Within r²SCAN, W2MoGeSi5(010) (space group Cm) (9.1 Å film) is found to have a near-Fermi-level density of states (DOS, window half-width ≈ 0.2 eV) of 0.482 states/eV per atom.

A neutral Ni antisite on the Zr site in zirconium nickel antimonide (Zr3Ni3Sb4) (space group I-43d) (40-atom cell) was studied in rSCAN (remark: doubtful: the moment doesn't fit the electron count, so bands are partly filled on this k-mesh), where its total magnetic moment per cell equals 0.753 μB and its highest spin moment of any atom equals 0.570 μB.

A neutral Ni vacancy (site 4 of 5) in Pt3Ni5Si8 (space group Pm) (32-atom cell, from the pure elements) was studied in PBE, where its energy of formation equals 1.8 eV.

Within PBEsol, a P-for-N substitution (site 4 of 4) in HfZr4CN4 (space group R3m) (8.33% P) is found to have an a-axis lattice constant of 3.263 Å, a lattice parameter c of 40.00 Å, a ⟨d⟩ from the doped site to its 6 NNs of 2.469 Å and a change in cell volume per atom of 3.282 %.

PbSnSeTe(11-20) (space group R3m) (6.6 Å film) was studied in PBEsol, where its theoretical E_g (direct) equals 0.590 eV.

A Ga-for-Al substitution in tungsten aluminum carbide (W3AlC2) (space group P63/mmc) (25% Ga) was studied in LDA, where its near-Fermi-level density of states (DOS, window half-width ≈ 0.4 eV) equals 0.607 states/eV per atom.

Within PBE, Ge2N2O(010) (space group Cmc21) (11.7 Å film) is found to have an IP of 6.6 eV.

The (311) surface plane of Pd-Al compound PdAl2 (space group Fm-3m) (7.1 Å film) was studied in PBEsol, where its γ_surf equals 1.7 J/m².